Calculated properties

1. V5RhCd2 (P-4m2): DFT (r2SCAN) optical reflectance for 589 nm light 60.85 %, refractive index at 589 nm 3.163, extinction coefficient k at 589 nm 3.872, refractive index at 193 nm 1.036, extinction coefficient k at 193 nm 2.077
2. Ni7Zn (Fm-3m): TM density of states within about 0.2 eV of the Fermi energy 1.095 states/eV per atom, degree of spin polarisation around E_F -65.76 %, largest atomic spin magnetic moment 0.551 Bohr magnetons
3. BiInO3 (Pnma): GAM formation enthalpy -1.24 eV per atom
4. La4Zn4Al3In (Pm), uniaxial [100] strain of -2.25%, laterally clamped: HISS calculated band gap 0.00 eV
5. hanawaltite (Hg7O3Cl2), under biaxial strain of +2% in the (001) plane: r²SCAN+D4 strain energy per atom 4.357 meV per atom, ⟨σ_∥⟩ (tension positive) 1.589 GPa
6. VCu7 (Fm-3m): hybrid DFT (HSE06) formation enthalpy 0.06 eV per atom
7. ordered Sn0.75Ge0.25Te (P2/c), +1.5% uniaxial deformation along [001]: hybrid DFT (HSE06) strong-absorption onset (α = 10 μm⁻¹) 0.944 eV, optical reflectance for 589 nm light 72.20 %, refractive index at 589 nm 4.271, extinction coefficient k at 589 nm 5.802, refractive index at 193 nm 1.370, extinction coefficient k at 193 nm 1.649
8. Sc3InAlN5 (R3m), P = 6 GPa: HSEsol calculated min. direct gap 2.749 eV